1. InScO3 [R-3, rhombohedral], (0001) face, 19.1 Å thick layer: DFT (LDA) calculated band gap 2.85 eV
2. CoFe [Cmmm], (100) surface, 5.6 Å film: DFT-PBEsol (remark: doubtful) spin polarisation near the Fermi level -66.57 %
3. K2S (dipotassium monosulfide) [Fm-3m, cubic], arsenic replacing sulfur, 1 of 8 replaced: DFT-r2SCAN net spin moment of the cell 1 μB, largest spin moment on one atom 0.349 μB
4. SbI3Cl2F6 [P-1, triclinic]: PBE+D3(BJ) volume 25.5 Å³ per atom
5. NbTaN2 [Imm2, orthorhombic]: WC (remark: doubtful: it includes the strain energy of another functional's geometry) formation energy -1.56 eV per atom
6. MoWS4 [Cm, monoclinic]: PBE+D3(BJ) formation energy -0.99 eV per atom
7. K2AgBi [Cmcm], Ge substituting for Bi, 25% Ge: RPBE net spin moment of the cell 1 μB, largest spin moment on one atom 0.120 μB
8. GeSiO4 [Pmn2_1, orthorhombic], (100) face, 8.3 Å thick layer: PBE0@PBE ionization energy 8.68 eV
9. W4SSe7 [P3m1], neutral Se interstitial, 36-atom cell: PBE+D3(BJ) largest shift of a host atom 1.588 Å
10. InSc2Y2N5 [C2/m, monoclinic], (100) face, 14.3 Å thick layer: DFT (LDA) calculated band gap 0.00 eV
11. Nb [Im-3m], (111) surface, 4.7 Å film: PET-OMat-S (machine-learned potential) surface energy 2.39 J/m²; vs experiment: Nb (Im-3m): mean surface energy 2.1 J/m² (high temperature, near melting point)
12. Re3Se4Cl [P-1, triclinic], nanosheet, 1 layer thick: PBE+D3(BJ) mean distance to the nearest neighbour 2.479 Å, height between the outermost atoms 7.964 Å, lattice constant a 6.572 Å, lattice constant b 6.599 Å